Simulation summary

[r2SCAN meta-GGA] Fe2RhAu in I4/mmm: avg. Bader charge (Fe) = 0.64 e, avg. Bader charge (Rh) = -0.48 e, avg. Bader charge (Au) = -0.80 e